Computed values

formula & symmetry & system & functional & surface energy [J/m²] \\
\hline
tetragonal Cu₄P₂SbSr & P4/mmm, #123 & (1 0 0) slab, outermost layer a half layer of Cu₂P₂, subsurface SrCu₂Sb & r2SCAN & 0.79 \\
monoclinic PtSnY₂ & P2₁/m, #11 & (1 0 0) slab, outermost layer Y, subsurface Y and PtSn & r2SCAN & 0.91 \\
monoclinic NiPtSb₄ & P2/m, #10 & (1 1 0) slab, outermost layer 2 Sb, subsurface NiPt & r2SCAN & 0.66 \\
monoclinic La₄Ni₂Zn₃ & P2/m, #10 & (1 0 0) slab, outermost layer a half layer of Zn, subsurface La & r2SCAN & 0.86 \\
orthorhombic Mn₃S₈Ta₂ & Pbam, #55 & (1 1 0) slab, outermost layer Mn, subsurface S, S and Ta & r2SCAN & 0.20 \\
orthorhombic Pd₃Sr₃Zn & Cmcm, #63 & (0 0 1) slab, outermost layer a half layer of Zn, subsurface Pd & r2SCAN & 0.74 \\
C6H12CaMnO12 & C2/c & (11-1) surface, ending in H (out of CaCH2O) over O, HO (out of H2O), H (out of H2O), CaCHO (out of CaCH2O) and HO & r2SCAN+U+rVV10 & 0.48 \\
YbB6 & Pm-3m & (110) surface, ending in half a plane of YbB2 over 2 B & r2SCAN & 2.23 \\
tetragonal PSnSr & P4/nmm, #129 & (1 1 0) slab, outermost layer PSnSr, subsurface PSnSr & r2SCAN+rVV10 & 0.54 \\
Hf2TiS6 & C2/m & (20-1) surface, ending in 3 S over Hf2Ti & r2SCAN+rVV10 & 0.16 \\
La2N2Se & C2/c & (001) surface, ending in half a plane of Se over La & r2SCAN & 1.12 \\
tetragonal Cu₂Ho₂In & P4/mbm, #127 & (1 1 0) slab, outermost layer a half layer of In, subsurface Ho & r2SCAN & 1.41 \\